Calculations on Ba3CaIr2Ag2N2 [Fmmm] with DFT (PBEsol) yield a polycrystalline longitudinal sound velocity of 3.885 km s⁻¹, a transverse acoustic velocity vT in polycrystalline form of 2.113 km s⁻¹ and a Debye temperature from elastic constants of 246.5 K. Calculations on K2GeH6 [Fm-3m] with MACE-MPA-0 (machine-learned potential) yield a polycrystalline longitudinal sound velocity of 3.319 km s⁻¹, a transverse acoustic velocity vT in polycrystalline form of 1.688 km s⁻¹ and a Debye temperature from elastic constants of 231.0 K. With DFT (PBEsol), we obtain for Co4ZrTaSi4 [Cmmm] a polycrystalline longitudinal sound velocity of 6.817 km s⁻¹, a transverse acoustic velocity vT in polycrystalline form of 3.844 km s⁻¹ and a Debye temperature from elastic constants of 544.9 K. Calculations on Hf4Au4In3Ga [P-43m] with HSE12 yield a polycrystalline longitudinal sound velocity of 4.189 km s⁻¹, a transverse acoustic velocity vT in polycrystalline form of 2.303 km s⁻¹ and a Debye temperature from elastic constants of 274.2 K. With DFT (PBEsol), we obtain for Ti3Cu [Pm-3n] a polycrystalline longitudinal sound velocity of 6.073 km s⁻¹, a transverse acoustic velocity vT in polycrystalline form of 3.220 km s⁻¹ and a Debye temperature from elastic constants of 434.9 K. Calculations on In5GaP4As2 [P1] with PET-OMAD-S+D3(BJ) (machine-learned potential) yield a polycrystalline longitudinal sound velocity of 4.563 km s⁻¹, a transverse acoustic velocity vT in polycrystalline form of 2.404 km s⁻¹ and a Debye temperature from elastic constants of 275.2 K. Calculations on Sn5GeSi3C3 [P31m] with PET-OMat-S (machine-learned potential) yield a polycrystalline longitudinal sound velocity of 4.653 km s⁻¹, a transverse acoustic velocity vT in polycrystalline form of 2.458 km s⁻¹ and a Debye temperature from elastic constants of 296.0 K. Calculations on Ba2TaNbO6 [Fm-3m] with DFT (PBEsol) yield a polycrystalline longitudinal sound velocity of 6.364 km s⁻¹, a transverse acoustic velocity vT in polycrystalline form of 3.509 km s⁻¹ and a Debye temperature from elastic constants of 488.7 K. With DFT (PBEsol), we obtain for Ca2FeCo3Si2P2 [C2] a polycrystalline longitudinal sound velocity of 7.080 km s⁻¹, a transverse acoustic velocity vT in polycrystalline form of 4.326 km s⁻¹ and a Debye temperature from elastic constants of 590.5 K. Calculations on MgCdPb4S2Se4 [Cm] with DFT (PBEsol) yield a polycrystalline longitudinal sound velocity of 3.133 km s⁻¹, a transverse acoustic velocity vT in polycrystalline form of 1.717 km s⁻¹ and a Debye temperature from elastic constants of 190.9 K. Calculations on NbRhSi [F-43m] with PET-OMAD-S (machine-learned potential) yield a polycrystalline longitudinal sound velocity of 6.298 km s⁻¹, a transverse acoustic velocity vT in polycrystalline form of 3.353 km s⁻¹ and a Debye temperature from elastic constants of 437.1 K. Calculations on Zr2RuPd [Fm-3m] with PET-OMAD-S (machine-learned potential) yield a polycrystalline longitudinal sound velocity of 4.663 km s⁻¹, a transverse acoustic velocity vT in polycrystalline form of 1.790 km s⁻¹ and a Debye temperature from elastic constants of 232.8 K.